## Al1 Ga3 P4 [No. 215], Sb at the Ga position, an ordered alloy
DFT-r2SCAN results
nearest-neighbor Sb-P distance (charge state 0): 2.61 Å
distance of the Sb atom from the lattice site, charge 0: 0.17 Å

## amorphous In-Ga oxide (In:Ga = 1:1), O atom (bonded to 2 In and 1 Ga; 2.62 Å from the defect) at an O vacancy holding one H (charge +1; as H on metal; the missing O was bonded to 1 In and 2 Ga; nearest metals Ga at 1.9 Å, In at 2.3 Å, Ga at 2.8 Å, In at 3.5 Å and In at 3.6 Å)
DFT-r2SCAN results
remark: such values missed their lab check; a learned potential made the glass
¹⁷O quadrupole coupling constant (C_Q): 5.25 MHz
ηQ: 0.24

## C vacancy near the SiO2/4H-SiC(1-100) interface, 3.7 Å into the 4H-SiC from interface 1, at a site bonded to 4 Si
TASK results
remark: one site in one model; the same calculation in HSE06 missed its lab check
U_eff (q = +1): 0.30 eV
U_eff (q = 0): 1.21 eV
U_eff (q = -1): -0.03 eV

## zircon (ZrSiO4), oxygen divacancy, charge +1, spin 1/2, about C2v symmetry, nucleus: Zr with 7 O at 2.05 to 2.25 Å, 3.7 Å from the atom with the most spin, mean of 2 alike
r2SCAN on HSE06 geometries results
remark: hardly checked against measurements for such a metal; the orbital term is left out, and may be large; the isotropic part lacks core polarization; in a test radical the isotropic part was over 25% off the all-electron value
b(⁹¹Zr) (axial hf coupling, A∥ = a + 2b): -5.40 MHz

## third intermediate in the aqueous cleavage of the Si-N bond of SiF2-NH in the ring SiF2NH(SiH2NH)3 (a cluster model of silicon nitride) by HF, 3 further explicit waters, etchant at 1 mol/L, associative path; at this point: adduct
B3LYP-D4/C-PCM results
distance between the central Si and the leaving N: 1.988 Å
new-bond length d(Si–O): 1.873 Å
angle between the newly formed bond and the leaving-group bond: 87 degrees

## a-InGaZnO (In:Ga:Zn = 2:3:1), Ga atom (bonded to 5 O; to 4 O without the defect; 3.49 Å from the defect) at interstitial H (charge +1; as a hydroxyl; nearest metals Zn at 2.3 Å, Zn at 2.4 Å, Ga at 2.4 Å, Ga at 2.5 Å and In at 3.0 Å)
DFT-r2SCAN results
remark: not checked against measurements; a learned potential made the glass; without the cell's charged background, about 0.2 eV higher per unit of positive charge; with the core hole its sign may differ
initial-state Ga 1s core-level binding energy shift relative to the Ga average in the defect-free film: -0.42 eV
initial-state gallium 1s core-electron binding energy minus that of the same atom without the defect: 0.02 eV

## polar orthorhombic HfO2 [No. 29], Si at the Hf position next to Ta at the Hf position, charge -2, spin 1/2, about C1 symmetry
PBEsol on HSE06 geometries results
remark: the electron may be partly the host's own
summed spin population Σρ(Hf): 0.13 electrons
summed spin population Σρ(O): 0.25 electrons
summed spin population Σρ(Si): 0.00 electrons
summed spin population Σρ(Ta): 0.61 electrons

## one Sc atom on free-standing monolayer 1T-HfSe2 with two Se vacancies, one in each face and as close as they can be
HSE06+rVV10 on r2SCAN+rVV10 geometries results
remark: the same calculation in r2SCAN+rVV10 missed its lab check; may not be converged; the empty opening is metastable
transition-state energy for penetration relative to the free atom: -2.53 eV
transition-state energy for passing through the sheet, relative to an adatom on the pristine sheet: 1.03 eV

## H at an interstitial site in amorphous In-Si oxide (In:Si = 5:1 at. ratio), mean over samples
DFT-HSE06 results
remark: a learned potential made the glass; not checked against measurements; the RPA puts such levels lower in energy; some of its traps are shallow in r2SCAN, and may ionise in a larger cell
thermodynamic (+1/-1) level measured downwards from the conduction band minimum, with the site optimized separately for each charge state: -0.56 eV

## zinc-blende AlP [No. 216], Se at the P position
HSE06 + a hydrogenic model with r2SCAN's band mass results
remark: this method missed its lab check
(0/+) charge transition level above the VBM: 2.23 eV
(0/+) charge transition level below the CBM: 0.05 eV

## HCOOH(ads) → HCO(ads) + OH(ads) on Cp-precovered Rh(111) (1.9 (Cp) per nm²), 1.57 nm² cell
RPBE//rev-vdW-DF2 results
remark: not checked against measurements; an adsorbed state may be short-lived
reaction energy with each species adsorbed separately: 0.29 eV

## the aqueous cleavage of the Ge-O bond of GeF3-OSiH3 (a cluster model of SiGe's oxide) by HF, 3 further explicit waters, etchant at 1 mol/L, associative path
ωB97M-V/SMD//B3LYP-D4 results
remark: this method missed its lab check; no saddle was found, so a constrained structure stands in for it
free energy of TS1 with respect to the isolated reactants at 25 °C (Ge–F formation with 2 H transfers): 30.1 kJ/mol

## α-quartz SiO2, C at the O position next to an O monovacancy, net spin 1 μB at charge +3 and 0 μB at charge +2, in a metastable form at charge +2
HISS results
remark: one charge is never the lowest (negative U); a lower electronic state was found; the pair isn't bound at some charges; an unsure charge correction; such values missed their lab check
lattice relaxation energy in charge state +3, starting from the relaxed structure of charge state +2: 2.60 eV
lattice relaxation energy in charge state +2, starting from the relaxed structure of charge state +3: 2.14 eV

## surface reaction HN(CH3)2_ads → N(CH3)2_ads + H_ads on CoSi2(110), Co/Si termination
r2SCAN+rVV10//rev-vdW-DF2 results
remark: not checked against measurements
reaction energy with each species adsorbed separately: -0.41 eV

## the gas-phase protolysis MoOCl4 + HBr → MoOBrCl3 + HCl
ωB97M-V//ωB97X-D3(BJ) results
remark: this method missed its lab check on transition metals' reaction enthalpies
ΔrH(298 K): -2.7 kJ/mol
molar Gibbs energy change on reaction at 100 °C and a pressure of 1 bar: -6.7 kJ/mol
molar Gibbs energy change on reaction at 200 °C and a pressure of 1 bar: -7.6 kJ/mol
molar Gibbs energy change on reaction at 300 °C and a pressure of 1 bar: -8.6 kJ/mol
molar Gibbs energy change on reaction at 400 °C and a pressure of 1 bar: -9.6 kJ/mol

## β-Si3N4 [No. 176], B at the Si position next to Ge at the Si position, in its lowest form at each charge
DFT-HSE06 results
remark: not checked against measurements
lowest eigenvalue of the elastic dipole tensor in charge state -1, with the Fermi level at the VBM (positive for lattice expansion): -5.7 eV
elastic dipole tensor, middle principal component, q = -1, EF at VBM, positive if the defect expands the lattice: -4.6 eV
largest elastic dipole eigenvalue at charge -1, Fermi energy at the valence-band maximum (positive if the lattice expands): -4.4 eV